Within HSE06+D3(BJ), Ga2Br3I3 [P-6] (at 3 GPa) is found to have a computed E<sub>gap</sub> of 2.94 eV.